Calculated properties

* Hf2RuRh (Pmma): r2SCAN ε$_2$^inter(3 eV) 12, ε$_2$^inter(5 eV) 14
* MgCu$_2$Au$_2$ (C2/m): r2SCAN ε$_2$^inter(3 eV) 8.2, ε$_2$^inter(5 eV) 4.3